| crystal | symmetry | system | method | result | expt. |
|---|---|---|---|---|---|
| FeIn3 | P42/mnm | - | PET-OMat-S (machine-learned potential) | lowest ω_opt(Γ) (< 0 if imaginary) 43.73 1/cm | - |
| Cu2 V1 W1 | Cmmm | - | PBEsol | lowest ω_opt(Γ) (< 0 if imaginary) 57.84 1/cm; λep 0.838; electron MFP at 300 K 3.065 nm | - |
| Al1 As1 B3 N3 | Amm2 | at 1.5 GPa | r²SCAN | lowest ω_opt(Γ) (< 0 if imaginary) -191.1 1/cm | - |
| Ca2 Ge2 Rh1 Ru1 | P4̄m2 | - | PBEsol | lowest ω_opt(Γ) (< 0 if imaginary) 136.7 1/cm; e-ph resistivity at 300 K (I ∥ ab) 38.50 μΩ cm; ρph(300 K) along c 58.20 μΩ cm; λep 0.262; electron MFP at 300 K 5.173 nm | - |
| Bi1 Mg2 O6 Sb1 | R3̄ | - | r²SCAN | lowest ω_opt(Γ) (< 0 if imaginary) 99.52 1/cm | - |
| C2 Ge1 Hf4 S1 | P6̄m2 | - | PBEsol | lowest ω_opt(Γ) (< 0 if imaginary) 69.70 1/cm; e-ph resistivity at 300 K (I ∥ ab) 27.76 μΩ cm; ρph(300 K) along c 47.25 μΩ cm; λep 0.523; electron MFP at 300 K 6.136 nm | - |
| Ag1 F6 Se1 | Fm3̄m | - | PET-MAD-S 1.6 (machine-learned potential) | lowest ω_opt(Γ) (< 0 if imaginary) -40.43 1/cm | - |
| ScNb2Mn3 | P4/mmm | - | PET-OMat-S (machine-learned potential) | lowest ω_opt(Γ) (< 0 if imaginary) 88.88 1/cm | - |
| F1 H1 Li1 | C2/m | - | PBEsol+D4 | lowest ω_opt(Γ) (< 0 if imaginary) 176.4 1/cm; mean clamped-ion dielectric constant 1.986; zero-frequency electronic refractive index (directional average) 1.409 | - |
| rhombohedral perovskite BiAlO₃ | - | +4.5% [11̄00]/[112̄0] shear strain | r²SCAN | lowest ω_opt(Γ) (< 0 if imaginary) 72.06 1/cm; mean clamped-ion dielectric constant 5.440; zero-frequency electronic refractive index (directional average) 2.332 | - |
| ordered In₀.₆₂₅Al₀.₃₇₅N | Cm | - | HSE06 | lowest ω_opt(Γ) (< 0 if imaginary) 74.52 1/cm | - |
| B2 Nb1 O6 Rb1 | R3̄ | - | N12 | lowest ω_opt(Γ) (< 0 if imaginary) 27.99 1/cm; mean clamped-ion dielectric constant 3.489; zero-frequency electronic refractive index (directional average) 1.868; ne − no -0.357 | B2 Nb1 O6 Rb1 (phase not stated): refractive index = 1.802 (at 589 nm, greatest principal value) |